Calculated properties

When the Cu2GaAlS4 (101) surface (space group I-4, #82) (Cu-terminated, with S, Cu, S and Ga beneath, from the bulk band edges) is calculated with HSE06, the ionization potential (IP) is 5.97 eV.

When the (10-13) surface of InGeSe3 (space group P-31m) (ending in Se over Se, Ge (out of GeSe), Se (out of GeSe), In, Se and Se, from the bulk band edges) is calculated with HSE06, the ionization potential (IP) is 6.21 eV.

We ran HSE06 on the AuSbTe (001) surface (space group C2/c, #15) (Sb-terminated, with Au beneath, from the bulk band edges) and found that its ionization potential (IP) is 5.06 eV.

We ran r2SCAN on the BaGa(BO3)F2 (0001) surface (space group P63/m, #176) (F-terminated, with Ba beneath, from the bulk band edges) and found that its ionization potential (IP) is 6.42 eV.

When the Cd3(BO3)2 (011) surface (space group Pnnm, #58) (O-terminated, with CdO beneath, from the bulk band edges) is calculated with HSE06, the ionization potential (IP) is 6.52 eV.

We ran r2SCAN+rVV10 on the (001) surface of CuGa3As2Te2 (space group P-4m2) (ending in half a plane of Cu over Te, from the bulk band edges) and found that its ionization potential (IP) is 4.49 eV.

When the Pr3NS3 (101) surface (space group Pnma, #62) (terminated by a half layer of S, with a half layer of S and Pr beneath, from the bulk band edges) is calculated with HSE06 (remark: 4f levels left out), the ionization potential (IP) is 5.58 eV.

We ran r2SCAN on the (11-4) surface of Cu10Hg3Zn2Sn5S20 (space group C2) (ending in Hg3Zn2Sn5S10 over Cu10S10, from the bulk band edges) and found that its ionization potential (IP) is 5.20 eV.

When the SrZnCr2O8 (10-14) surface (space group R-3, #148) (O-terminated, with O, O, O and SrZnCr2 beneath, from the bulk band edges) is calculated with r2SCAN, the ionization potential (IP) is 8.20 eV.

We ran HSE06 on the (110) surface of MgAl2S4 (space group Pnma) (ending in AlS4 over Mg, from the bulk band edges) and found that its ionization potential (IP) is 7.88 eV.

When the (10-14) surface of Sr2YSbO6 (space group R-3) (ending in O over O and Sr2YSbO2, from the bulk band edges) is calculated with r2SCAN, the ionization potential (IP) is 6.53 eV.

We ran HSE06 on the (101) surface of Cu2CdGeTe4 (space group I-42m) (ending in half a plane of Cd over Te, from the bulk band edges) and found that its ionization potential (IP) is 5.12 eV.

We ran r2SCAN on the (001) surface of Bi2RuO6 (space group C2/m) (ending in Bi over O, from the bulk band edges) and found that its ionization potential (IP) is 4.84 eV.

When the ZnGaON (010) surface (space group Pmc21, #26) (O-terminated, with Ga beneath, from the bulk band edges) is calculated with HSE06, the ionization potential (IP) is 6.45 eV.

We ran HSE06 on the MgCd2S3 (310) surface (space group Cmc21, #36) (MgCd2S3-terminated, with MgCd2S3 beneath, from the bulk band edges) and found that its ionization potential (IP) is 6.97 eV.

When the BaRu2O6 (0001) surface (space group P-31m, #162) (terminated by a half layer of Ba, with 3 O beneath, from the bulk band edges) is calculated with HSE06, the ionization potential (IP) is 4.03 eV.

We ran HSE06 on the (100) surface of Ca3Ga2As4 (space group Pnnm) (ending in half a plane of Ca over Ga, from the bulk band edges) and found that its ionization potential (IP) is 3.68 eV.

We ran r2SCAN+rVV10 on the CsCuBr3 (001) surface (space group C2221, #20) (CsBr-terminated, with Br beneath, from the bulk band edges) and found that its ionization potential (IP) is 5.54 eV.

We ran HSE06 on the B2AsP (100) surface (space group P-4m2, #115) (BAs-terminated, with BP beneath, from the bulk band edges) and found that its ionization potential (IP) is 5.62 eV.

When the Sc7Cl12 (10-10) surface (space group R3, #146) (Cl-terminated, with Cl, Cl (out of ScCl), Sc, Cl, Sc, Cl, Cl, Sc and Sc beneath, from the bulk band edges) is calculated with r2SCAN, the ionization potential (IP) is 4.34 eV.

When the (100) surface of β-La2WO6 (space group P212121) (ending in half a plane of La4O2 over 4 O, from the bulk band edges) is calculated with r2SCAN, the ionization potential (IP) is 5.74 eV.

We ran r2SCAN on the (3-2-12) surface of Sr6YRh(BO3)6 (space group R-3) (ending in O over O, O and O, from the bulk band edges) and found that its ionization potential (IP) is 5.32 eV.

We ran r2SCAN+rVV10 on the Ag2In2TeSe3 (001) surface (space group C2, #5) (Se-terminated, with In beneath, from the bulk band edges) and found that its ionization potential (IP) is 5.63 eV.

We ran HSE06 on the MgZnMnF6 (10-12) surface (space group P-31c, #163) (terminated by 2 F, with 2 F and MgZn beneath, from the bulk band edges) and found that its ionization potential (IP) is 8.08 eV.

When the K2TiF6 (0001) surface (space group P-3m1, #164) (K-terminated, with 3 F beneath, from the bulk band edges) is calculated with HSE06, the ionization potential (IP) is 9.61 eV.

We ran r2SCAN on the Zn2SnSiAs4 (101) surface (space group I-42m, #121) (terminated by a half layer of Sn, with As beneath, from the bulk band edges) and found that its ionization potential (IP) is 4.70 eV.

We ran r2SCAN+U on the Cs3Co(NO2)6 (110) surface (space group Fm-3, #202) (terminated by O (out of N2O), with 2 O, 2 N (out of N2O) and O beneath, from the bulk band edges) and found that its ionization potential (IP) is 6.96 eV.

When the Ag2CdSnTe4 (110) surface (space group I-42m, #121) (Ag2Te2-terminated, with CdSnTe2 beneath, from the bulk band edges) is calculated with HSE06, the ionization potential (IP) is 5.80 eV.

When the Pd2OCl2 (001) surface (space group I41/amd, #141) (terminated by a half layer of Pd, with Cl beneath, from the bulk band edges) is calculated with r2SCAN, the ionization potential (IP) is 7.11 eV.

We ran r2SCAN on the Ba3Ca2Si2N6 (11-1) surface (space group C2/c, #15) (terminated by a half layer of Ca, with N beneath, from the bulk band edges) and found that its ionization potential (IP) is 1.89 eV.

We ran HSE06 on the MgZrNi2Bi2 (101) surface (space group I-42d, #122) (terminated by a half layer of Ni, with MgBi beneath, from the bulk band edges) and found that its ionization potential (IP) is 3.93 eV.

When the Mg2NiTa2O8 (001) surface (space group C2/c, #15) (O-terminated, with 2 O beneath, from the bulk band edges) is calculated with r2SCAN+U, the ionization potential (IP) is 7.18 eV.